DFT results

Fe2CoNi2 (space group No. 166), (10-11) face, t_film = 4.3 Å
functional: PBEsol
surface energy: 2.74 J/m2

Ti4Co5Cu (space group P4/mmm)
functional: HSEsol
density of states within about 0.2 eV of the Fermi level: 0.561 states/eV per atom

YCoSi (space group No. 129), (100) face, t_film = 9.8 Å
functional: BEEF-vdW
density of states within about 0.2 eV of the Fermi level: 0.623 states/eV per atom

WMoS3Se, V substituting for W in a sheet, 1 in 6
functional: WC
remark: doubtful
work function: 5.96 eV

Ge8SSe3Te4 (space group Pm), As substituting for Te (site 4 of 4), 1 in 8
functional: HSE06
calculated widest gap near the Fermi level: 0.575 eV
calculated gap between filled and empty levels: 0.000 eV

Pd2InO4 (space group No. 88), neutral palladium vacancy defect (Vac(Pd)), 28-atom cell, μ_i = μ_i(pure element)
functional: HSE06
remark: doubtful: it includes the strain energy of another functional's geometry
formation energy: 5.62 eV

Ta2Si (space group Pnma), (100) surface, 6.7 Å film
functional: PBEsol
density of states within about 0.2 eV of the Fermi level: 0.822 states/eV per atom

HfTi2N3 (space group No. 129), neutral nitrogen vacancy defect (Vac(N)) (next to 1 Hf and 5 Ti), 48-atom supercell
functional: r2SCAN
density of states within about 0.4 eV of the Fermi level: 0.400 states/eV per atom

Co3Si (space group P63/mmc)
functional: PBEsol+SOC
density of states within about 0.4 eV of the Fermi level: 1.366 states/eV per atom

MgLa2Cu2 (space group No. 127), (101) face, t_film = 3.5 Å
functional: vdW-DF-C09
remark: doubtful: it includes the strain energy of another functional's geometry
surface energy: 1.46 J/m2

V3Ni (space group Pm-3n), Pb substituting for Ni, 1 in 8
functional: r²SCAN+rVV10
substitution energy: 2.29 eV

La4PtSeS2 (space group No. 10), bromine replacing sulfur (Br(S)) (site 1 of 2), on 1 of 8 sublattice sites
functional: AM05
remark: doubtful: it includes the strain energy of another functional's geometry
substitution energy: 1.34 eV

Ti2TaW2Mo4 (space group No. 12)
functional: HSE06
remark: doubtful: it includes the strain energy of another functional's geometry
formation energy: -0.10 eV/atom

CoSO4 (space group Pnma), F substituting for O (3-fold site), 1 in 32
functional: PBE0
remark: not the ground state
calculated widest gap near the Fermi level: 2.646 eV
calculated gap between filled and empty levels: 0.675 eV
net spin moment of the cell: 23 μB
largest spin moment on one atom: 2.701 μB

Mo2S2SeTe (space group C2/m)
functional: LDA
hole mass (harmonic mean over directions): 1.138 m_e

SrCaAuSi3 (space group No. 69)
functional: HISS
density of states within about 0.4 eV of the Fermi level: 0.129 states/eV per atom

M-type gadolinium tantalate (space group No. 15), fluorine replacing oxygen (F(O)) (4-fold site), dopant: F, 6.25%
functional: HSE06
remark: doubtful: the run may have ended in a false, metastable or unconverged electronic or spin state
net spin moment of the cell: 27 μB

Mn2ZnO6 (space group No. 162), (10-11) face, t_film = 11.9 Å
functional: r2SCAN
surface energy: 0.60 J/m2

ZrTiMo2C4 (space group C2/m), (010) surface, 7.7 Å film
functional: HISS
density of states within about 0.2 eV of the Fermi level: 0.316 states/eV per atom

Pd5Sn (space group No. 12)
functional: PET-MAD-S 1.6 (machine-learned potential)
volume: 15.7 Å³/atom

Pd3Te2Se2 (space group Cm)
functional: PBEsol
formation energy: -0.34 eV/atom

Cu2InSn (space group No. 59)
functional: r²SCAN+D3(BJ)
formation energy: 0.01 eV/atom

Cd6SnSi5P9As3 (space group No. 1), far configuration
functional: r²SCAN+SOC
remark: doubtful: it includes the strain energy of another functional's geometry
interaction energy of the pair (negative for attraction): -0.036 eV

Nb6Zn7 (space group No. 166)
functional: r²SCAN+D3(BJ)+SOC
density of states within about 0.4 eV of the Fermi level: 0.613 states/eV per atom

GeSi8C3 (space group Pmm2), neutral Si vacancy (site 2 of 5), 48-atom cell, from the pure elements
functional: AM05
remark: doubtful: it includes the strain energy of another functional's geometry
formation energy: 0.94 eV

CoPt3Ni3 (space group No. 8)
functional: PBEsol
density of states within about 0.4 eV of the Fermi level: 1.307 states/eV per atom
spin polarisation near the Fermi level: -54.95 %
largest spin moment on one atom: 1.902 μB

Nb6SnSe8 (space group P-3)
functional: HSE06
remark: doubtful: the average over energy may be far from the value at the Fermi level itself, and can even change the other way
density of states within about 0.4 eV of the Fermi level: 0.178 states/eV per atom

Ti4CrPd3 (space group No. 123), (110) face, t_film = 8.3 Å
functional: PBEsol
work function: 4.30 eV

V4C3Si (space group No. 194)
functional: LDA
remark: doubtful: it includes the strain energy of another functional's geometry
formation energy: -0.58 eV/atom

In2AlBP4 (space group No. 38), gallium replacing aluminum (Ga(Al)), on 1 of 4 sublattice sites
functional: r²SCAN+SOC
calculated widest gap near the Fermi level: 0.535 eV
calculated gap between filled and empty levels: 0.535 eV

Fe3Co4 (space group No. 166)
functional: SOGGA
density of states within about 0.4 eV of the Fermi level: 0.890 states/eV per atom
spin polarisation near the Fermi level: -61.78 %
largest spin moment on one atom: 2.756 μB

LaY4Al5 (space group No. 123), (101) face, t_film = 10.6 Å
functional: HSE06
density of states within about 0.2 eV of the Fermi level: 0.487 states/eV per atom